Calculated properties

formula, system, theory, remark, energy cost of removing a neutral bromine atom with all atomic positions fixed [eV]
"Si(111), with one H on each top Si atom, then modified (H replaced by Br: 2.6 per nm²)", "recoil ejection of Br from the surface, kick along the outward normal to the Br atom, which has 1 Br-Si bond to the surface and is outermost, 1.15 nm² cell at 0 K", RPBE on r2SCAN geometries, the same calculation in r2SCAN missed its lab check on differences between elements' cohesive energies, 3.33